DFT results

With TASK, we obtain for NaAlS2 (I-42d, tetragonal) (in the unit cell of AgAlS2) a calculated band gap of 5.52 eV. With PBEsol+D3, we obtain for In2S3 (Imm2, orthorhombic) (-1% strain applied along the [100] axis) a calculated band gap of 0.67 eV. Experiment gives unstrained In2S3 (β, I41/amd) a band gap of 2.1 eV (indirect). Calculations on HfZrPtTe4S2 (Cm, monoclinic) with rVV10 (remark: doubtful: the cell and its end members may not have kept one structure) yield an energy of mixing from HfZrPtS6 and HfZrPtTe6 in the Cm structure of 111.7 meV/atom. With HSE06 hybrid DFT, we obtain for Ba3Ti2SnO9 (P-3m1, trigonal) a calculated smallest direct gap of 4.128 eV. With r2SCAN meta-GGA, we obtain for SnSi7 (R3) (on the lattice of GeSi7) a mean distance to the nearest neighbour of 2.344 Å and a mean distance from the Sn site to its 4 nearest neighbours of 2.558 Å. Calculations on Sn2O3 (R-3, rhombohedral) with r2SCAN+rVV10 yield a lowest optical phonon at the zone centre (negative if imaginary) of 117.0 cm⁻¹. Calculations on In3NPSb (Cm, monoclinic) with DFT (PBEsol) yield a lattice constant a of 6.954 Å, a lattice constant b of 4.036 Å, a lattice constant c of 10.43 Å, a density of 5.797 g/cm³, a mean distance to the nearest neighbour of 2.403 Å and a mean distance from P to its 4 nearest neighbours of 2.511 Å. Calculations on Zr3VIn2C2 (P3m1, trigonal) with DFT (PBEsol) yield a lowest optical phonon at the zone centre (negative if imaginary) of 65.52 cm⁻¹, a resistivity from phonons at 300 K (in the basal plane) of 19.64 μΩ cm, a resistivity from phonons at 300 K (along c) of 76.22 μΩ cm, an electron-phonon coupling constant λ of 0.181 and an electrons' mean free path at 300 K of 13.22 nm. With MACE-MPA-0 (machine-learned potential), we obtain for HfNb2V3N6 (P312, trigonal) a volume of 10.3 Å³/atom. With SevenNet-0+D3(BJ) (machine-learned potential), we obtain for In2BiSbS2 (Cm) a volume of 27.3 Å³/atom. Calculations on Lu3BiO4Br4 (I4mm, tetragonal) with HSE06+D3(BJ) yield a hole mass (harmonic mean over directions) of 1.026 m_e, a shear modulus (Hill average) of 31.63 GPa, a Young's modulus (Hill average) of 77.17 GPa, a highest zone-centre vibration of the computed cell of 632.8 cm⁻¹, an energy of mixing from LuOBr and BiOBr in the P4/nmm structure of 9.524 meV/atom and a Poisson's ratio (Hill average) of 0.220. Calculations on CsBrF2 (R-3m, rhombohedral) ((0001) biaxial strain, ε = -0.75%) with r2SCAN meta-GGA yield a volume of 23.4 Å³/atom. With SevenNet-l3i5 (machine-learned potential), we obtain for Sc4PdHg (P4/mmm, tetragonal) a shear modulus (Hill average) of 16.14 GPa, a Young's modulus (Hill average) of 44.69 GPa, an elastic constant C11 of 87.98 GPa, an elastic constant C12 of 49.24 GPa, an elastic constant C13 of 58.28 GPa and an elastic constant C33 of 72.39 GPa. Calculations on L12 MnNi3 (Pm-3m, cubic) ((001) biaxial strain, ε = +1.6%) with r2SCAN meta-GGA yield a lowest optical phonon at the zone centre (negative if imaginary) of 202.2 cm⁻¹. Calculations on Mo5Sn (P2/m) with DFT (PBEsol) yield a density of states within about 0.4 eV of the Fermi level of 0.839 states/eV per atom and a highest zone-centre vibration of the computed cell of 272.0 cm⁻¹. Calculations on Li2ZnSnSeTe3 (Cm, monoclinic) with HISS (remark: doubtful) yield a hole mass (harmonic mean over directions) of 0.415 m_e. Calculations on Cs3NbO4 (Imm2, orthorhombic) with DFT (PBEsol) yield a mean electron mass of 0.53 m_e. With MACE-MPA-0 (machine-learned potential), we obtain for ScZnRhO4 (Imma) (+1.5% biaxial strain in the (100) plane) a volume of 11.9 Å³/atom. Calculations on HfSnS2Te2 (P3m1) (+3% uniaxial strain along [11-20]) with r2SCAN+D3(BJ) (remark: without LO-TO splitting) yield a top optical phonon of 294 cm-1. Calculations on Al4PAs3 (Pmm2, orthorhombic) with DFT-LDA yield an energy of formation of -0.50 eV/atom. With AK13, we obtain for Sc2YN3 (P2_1/m, monoclinic) (remark: doubtful) a mean electron mass of 0.31 m_e. With DFT (PBEsol), we obtain for TaHfMo2P4 (Pmm2, orthorhombic) a volume of 15.2 Å³/atom. With PET-OMat-S (machine-learned potential), we obtain for NaLi2I3Br6 (C2/m) an energy of formation of -0.95 eV/atom. Calculations on Cu2SiSe3 (Imm2, orthorhombic) with HISS (remark: doubtful) yield a calculated band gap of 1.00 eV.